DFT results

Crystal	Space group	System	Theory	Remark	Result
Se4 Ta1 W1	P-6m2	-	rev-vdW-DF2	-	density of states within about 0.2 eV of the Fermi level 0.419 states/eV per atom
S2 Sn1 Te2 Zr1	-	free-standing 2D crystal, in-plane strain: +1.5%, biaxial	DFT-PBE	-	density of states within about 0.2 eV of the Fermi level 0.298 states/eV per atom; energy relative to the unstrained cell 3.959 meV/atom; mean in-plane stress, positive in tension 0.950 N/m
perovskite-type Mn4C	-	-3% biaxial strain in (111), no Poisson relaxation	DFT-PBE	doubtful	density of states within about 0.2 eV of the Fermi level 0.774 states/eV per atom; spin polarisation near the Fermi level 47.82 %; largest spin moment on one atom 3.039 μB; energy relative to the unstrained cell 31.95 meV/atom; mean in-plane stress, positive in tension -17.30 GPa
WN	P63mc	-3.6% biaxial strain in the (0001) plane	SCAN	-	density of states within about 0.2 eV of the Fermi level 0.542 states/eV per atom; mean Fermi velocity 4.846 10⁵ m/s; energy relative to the unstrained cell 53.69 meV/atom; mean in-plane stress, positive in tension -21.44 GPa
Pt2 Se3 Te1	P3m1	-1.6% (0001) biaxial strain	vdW-DF-C09	-	density of states within about 0.2 eV of the Fermi level 0.563 states/eV per atom; energy relative to the unstrained cell 4.689 meV/atom; mean in-plane stress, positive in tension -2.141 GPa
NiBe	Pm-3m	-	DFT-r2SCAN	-	density of states within about 0.2 eV of the Fermi level 0.445 states/eV per atom; mean Fermi velocity 4.309 10⁵ m/s
Cu2 Pt3	P-3m1	-	rSCAN	-	density of states within about 0.2 eV of the Fermi level 1.169 states/eV per atom
TaVMoSi6	P2	-1.2% biaxial strain in the (001) plane	DFT-r2SCAN	-	density of states within about 0.2 eV of the Fermi level 0.344 states/eV per atom
Cu3 Ni3 Sn2	R-3m	under 10 GPa	DFT-PBEsol	-	density of states within about 0.2 eV of the Fermi level 0.407 states/eV per atom
Cu3PS4	Pm	-0.8% biaxial strain in the (001) plane	DFT (LDA)	-	density of states within about 0.2 eV of the Fermi level 0.351 states/eV per atom; energy relative to the unstrained cell 1.293 meV/atom; mean in-plane stress, positive in tension -1.558 GPa
Zn2Sn2C3	R3m	on the lattice of Zn2Ge2C3	DFT-PBEsol	-	density of states within about 0.2 eV of the Fermi level 0.154 states/eV per atom
Ag1 Au1 Na2 Zn2	P-6m2	-	DFT-PBEsol	-	density of states within about 0.2 eV of the Fermi level 0.325 states/eV per atom